Computed values

With optB88-vdW//rev-vdW-DF2, we obtain for the splitting of Co(CH2CHCH)(CO)3* into Co(CO)3* and CH2CHCH* on the CoSi2(111) surface with silicon as the outermost layer (remark: the same calculation in rev-vdW-DF2 missed its lab check; further bonds break past the saddle) an activation barrier from the adsorbed reactant of 0.34 eV. With scalar-relativistic LDA, we obtain for the Ar + Cu system (two neutral atoms in free space) (lowest electronic state found, head-on collision, vs. center-of-mass energy) (remark: not checked against measurements) a distance of closest approach (at 1000 eV) of 0.4998 Å and a distance of closest approach (at 3000 eV) of 0.3327 Å. With r2SCAN with HSE06 band edges, we obtain for O-site As (As_O) in YAG (Al5Y3O12) (remark: a further charge may be stable; this method missed its lab check) a highest stable charge of 5 e and a lowest stable charge of -1 e. Calculations on a Si atom (bonded to 3 Cl and Si, and to 2 O of the surface) of intact adsorbed Si2Cl6 on hydroxylated m-HfO2(-111) slab with 2.3 singly coordinated and 2.3 bridge-bonded OH groups per nm² of surface (coverage = 0.76/nm2) with r2SCAN ΔSCF on r2SCAN+rVV10 geometries (remark: its lab check passed, but had no case like this; partly dissociated, with a bond stretched by over 18%; at best metastable, as a reacted form is lower) yield a core-level Si 2p3/2 binding energy (from the vacuum level of the adsorbate-free surface, calibrated to one measured line) of 107.27 eV. Calculations on a Zn atom (bonded to 3 O; to 4 O without the defect; 1.70 Å from the defect) at an O vacancy (charge 0; the missing O was bonded to 1 Ga and 2 Zn; nearest metals Ga at 1.6 Å, Zn at 1.7 Å, Zn at 1.8 Å, In at 3.0 Å and Ga at 3.4 Å) in amorphous InGaZnO_x (In/Ga/Zn molar ratio 5/1/3) with LAK on r2SCAN geometries (remark: such values missed their lab check; a learned potential made the glass) yield a quadrupole coupling C_Q of ⁶⁷Zn of 15.0 MHz. Calculations on a rearranged model of F-containing a-SiO2 with O replaced at an areal density of 2.1 nm⁻² by 2 F per O (periodic surface cell, 1.45 nm² in area) with r2SCAN+rVV10 (remark: one patch of a glass that a learned potential made) yield a mean Bader charge (added F bonded to 1 Si) of -0.86 e and a mean F-Si bond length (added F bonded to 1 Si) of 1.571 Å. Calculations on the reaction Ru(acac)2(CO)2(g) + 19/2 O2(g) → Ru(s) + 6 CO2(g) + 6 CO(g) + 7 H2O(g) (acac: acetylacetonate) with ωB97M-V with measured sublimation enthalpies (remark: this method missed its lab check) yield a reaction enthalpy at 298 K of -36.73 eV. Calculations on a vacancy of N next to interstitial H in h-BN (space group P63/mmc) (at the measured lattice, charge -1, spin 1/2, about Cs symmetry, nucleus: B with 3 N at 1.42 to 1.46 Å, 2.62 Å from the atom with the most spin, mean of 2 alike) with r2SCAN on HSE06 geometries (remark: in a test radical the isotropic part was over 25% off the all-electron value) yield an isotropic ¹¹B hyperfine coupling a of 2.91 MHz and an axial ¹¹B hyperfine coupling b (A∥ = a + 2b) of 1.23 MHz.